Computed values

Mn6Ge2P(10-10) (P-62m, hexagonal), 5.5 Å thick film / r2SCAN / mean distance to the nearest neighbour: 2.413 Å / distance between the film's outermost nuclei: 4.103 Å / shortest distance between two atoms: 2.322 Å
avogadrite (KBF4) (Pnma, orthorhombic), (010) slab, 8.2 Å thick film / HSE06 / mean distance to the nearest neighbour: 1.608 Å / distance between the film's outermost nuclei: 7.719 Å / shortest distance between two atoms: 1.381 Å
Cu2TeBr6 (R-3, rhombohedral), sheet, thickness 1 layer / HSE06+D3 / mean distance to the nearest neighbour: 2.416 Å / height between the outermost atoms: 3.214 Å / lattice constant a: 6.863 Å
Nb5Pd4As4, (110) film, approx. thickness 7 Å, Ni instead of the outermost Pd / PBEsol / mean distance to the nearest neighbour: 2.412 Å / height between the outermost atoms: 5.964 Å / distance from a replaced site to the nearest atom of the rest of the film: 2.198 Å
Nb4GaGe(101) (P4/mcc, tetragonal), 10.0 Å thick film / r2SCAN / mean distance to the nearest neighbour: 2.627 Å / distance between the film's outermost nuclei: 8.572 Å / shortest distance between two atoms: 2.573 Å
Sc5Co2(001) (C2/c, monoclinic), 15.8 Å thick film / r2SCAN / mean distance to the nearest neighbour: 2.454 Å / distance between the film's outermost nuclei: 14.55 Å / shortest distance between two atoms: 2.296 Å
Sc3Ir2Ga4(001) (C2/m, monoclinic), 13.9 Å thick film / r2SCAN / mean distance to the nearest neighbour: 2.619 Å / distance between the film's outermost nuclei: 12.52 Å / shortest distance between two atoms: 2.473 Å
ordered W0.5Mo0.5GeSi(010) (Amm2, orthorhombic), 4.6 Å thick film / r2SCAN / mean distance to the nearest neighbour: 2.526 Å / distance between the film's outermost nuclei: 3.051 Å / shortest distance between two atoms: 2.473 Å
Ir3Ni (Pmmm), (110) surface, 8.7 Å film / r2SCAN / mean distance to the nearest neighbour: 2.593 Å / distance between the film's outermost nuclei: 6.472 Å / shortest distance between two atoms: 2.570 Å
rhombohedral HoOF(10-11), 6.4 Å thick film / PBEsol / mean distance to the nearest neighbour: 2.183 Å / distance between the film's outermost nuclei: 5.577 Å / shortest distance between two atoms: 2.134 Å
La3ZnIn2 (P4/mmm), (101) surface, 10.8 Å film / r2SCAN / mean distance to the nearest neighbour: 3.127 Å / distance between the film's outermost nuclei: 9.677 Å / shortest distance between two atoms: 2.867 Å
ordered In0.6Al0.4P(010) (Cm, monoclinic), 8.1 Å thick film / HSE06 / mean distance to the nearest neighbour: 2.400 Å / distance between the film's outermost nuclei: 6.637 Å / shortest distance between two atoms: 2.322 Å
PuRu2Si2(100) (I4/mmm, tetragonal), 6.1 Å thick film / PBEsol / mean distance to the nearest neighbour: 2.490 Å / distance between the film's outermost nuclei: 4.098 Å / shortest distance between two atoms: 2.305 Å
AgZnGaSe3 (Cm), (010) surface, 10.0 Å film / HSE06 / mean distance to the nearest neighbour: 2.428 Å / distance between the film's outermost nuclei: 8.903 Å / shortest distance between two atoms: 2.325 Å
Ti3In(111) (Pm-3m, cubic), 11.9 Å thick film / r2SCAN / mean distance to the nearest neighbour: 2.861 Å / distance between the film's outermost nuclei: 9.965 Å / shortest distance between two atoms: 2.821 Å
CaCu4Zn2, (101) film, approximately 8 Å thick, indexed in the ordered unit cell, with Ag on the outermost Cu sites / PBEsol / mean distance to the nearest neighbour: 2.519 Å / height between the outermost atoms: 6.750 Å / distance from a replaced site to the nearest atom of the rest of the film: 2.546 Å